crystal, space group, system, functional, result
RaBaO2, "R-3m, rhombohedral", -, r²SCAN, weighted surface energy of the Wulff shape 0.35 J m-2; surface area fraction of the dominant form on the equilibrium crystal shape 100 %; particle flatness (Wulff model) 1; degree of elongation of the equilibrium particle shape 1; sphericity Ψ of the equilibrium particle shape 0.81; 5 nm particle formation energy -2.565 eV per atom
Ba2WO5, "Pnma, orthorhombic", -, r²SCAN, weighted surface energy of the Wulff shape 0.58 J m-2; surface area fraction of the dominant form on the equilibrium crystal shape 42 %; particle flatness (Wulff model) 1.06; degree of elongation of the equilibrium particle shape 1.55; 5 nm particle formation energy -2.874 eV per atom
Ta8Nb2Hg4C5, P-3m1, face: (0 1 6), r²SCAN, weighted surface energy of the Wulff shape 0.64 J m-2; surface area fraction of the dominant form on the equilibrium crystal shape 78 %; particle flatness (Wulff model) 7.28; degree of elongation of the equilibrium particle shape 1; sphericity Ψ of the equilibrium particle shape 0.50; 5 nm particle formation energy -0.359 eV per atom
LaMo6Se8, "R-3, rhombohedral", -, r²SCAN, weighted surface energy of the Wulff shape 0.51 J m-2; surface area fraction of the dominant form on the equilibrium crystal shape 40 %; particle flatness (Wulff model) 1; degree of elongation of the equilibrium particle shape 1.2; sphericity Ψ of the equilibrium particle shape 0.93; 5 nm particle formation energy -0.807 eV per atom